DFT results

With DFT (r2SCAN), we obtain for NaLiTa$_{2}$O$_{6}$ (space group P$\bar{3}$1m) a ρ of 6.24 g/cc, an energy relative to competing phases of 109 meV/atom and an E$_{coh}$ per atom of 6.37 eV/atom.